{"formula": "Ni-Pt-Bi compound NiPtBi2", "sg": "P-3m1", "xc": "DFT-r2SCAN", "remark": "metallic, and in good metals electrons carry most of the heat", "B/G ratio": 3.01, "longitudinal sound velocity [km s⁻¹]": 3.45, "speed of sound (transverse waves) [km s⁻¹]": 1.66, "average sound velocity [km s⁻¹]": 1.86, "T_D [K]": 200, "minimal lattice thermal conductivity (k_min) [W/mK]": 0.49}
{"formula": "cobalt nickel silicide (CoNiSi4)", "sg": "P4/mmm", "xc": "DFT-r2SCAN", "average net Bader charge per Co atom [e]": -1.11, "average net Bader charge per Ni atom [e]": -1.11, "average net Bader charge per Si atom [e]": 0.56}